Q: What does r2SCAN+rVV10 give for CeSbTe in Pnma?
A: The mean Bader charge on cerium atoms is 1.60 e, the mean Bader charge on antimony atoms is -0.52 e and the mean Bader charge on tellurium atoms is -1.08 e.

Q: What does r2SCAN+rVV10 give for ScIrCl₆ in C2?
A: The mean Bader charge on scandium atoms is 2.01 e, the mean Bader charge on iridium atoms is 1.03 e and the mean Bader charge on chlorine atoms is -0.51 e.

Q: What does r²SCAN give for Zr₄CrBi₂ in I4/mcm?
A: The mean Bader charge on zirconium atoms is 1.09 e, the mean Bader charge on chromium atoms is -1.66 e and the mean Bader charge on bismuth atoms is -1.34 e.

Q: What does r²SCAN give for Fe5B3 in I4/mcm?
A: The mean Bader charge on iron atoms is 0.44 e and the mean Bader charge on boron atoms is -0.74 e.

Task: estimate the r²SCAN result for Pt₇ZnBi₂P₂ in I4/mmm.
Answer: mean Bader charge on platinum atoms -0.40 e, mean Bader charge on zinc atoms 0.82 e, mean Bader charge on bismuth atoms 0.69 e and mean Bader charge on phosphorus atoms 0.31 e

Q: What does r²SCAN give for Ti3NiC in Cmcm?
A: The mean Bader charge on titanium atoms is 1.33 e, the mean Bader charge on nickel atoms is -1.87 e and the mean Bader charge on carbon atoms is -2.12 e.

Q: What does r²SCAN give for BaNbF₆ in R3̄m?
A: The mean Bader charge on barium atoms is 1.79 e, the mean Bader charge on niobium atoms is 2.75 e and the mean Bader charge on fluorine atoms is -0.76 e.

Q: What does r²SCAN give for Rb2PbPuO6 in R-3m?
A: The mean Bader charge on rubidium atoms is 0.86 e, the mean Bader charge on lead atoms is 1.83 e, the mean Bader charge on plutonium atoms is 2.72 e and the mean Bader charge on oxygen atoms is -1.04 e.

Q: What does r²SCAN give for stannite copper cadmium germanium sulfide?
A: The mean Bader charge on copper atoms is 0.54 e, the mean Bader charge on cadmium atoms is 0.94 e, the mean Bader charge on germanium atoms is 1.36 e and the mean Bader charge on sulfur atoms is -0.84 e.

Q: What does r2SCAN+U give for BaCr₂O₄ in Pmmn?
A: The mean Bader charge on barium atoms is 1.58 e, the mean Bader charge on chromium atoms is 1.83 e and the mean Bader charge on oxygen atoms is -1.31 e.

Q: What does r2SCAN+rVV10 give for RbAg2IBr6 in P1?
A: The mean Bader charge on rubidium atoms is 0.86 e, the mean Bader charge on silver atoms is 0.51 e, the mean Bader charge on iodine atoms is 0.73 e and the mean Bader charge on bromine atoms is -0.44 e.

Q: What does r²SCAN give for FeRh₂Al₈ in Immm?
A: The mean Bader charge on iron atoms is -1.76 e, the mean Bader charge on rhodium atoms is -4.34 e and the mean Bader charge on aluminum atoms is 1.30 e.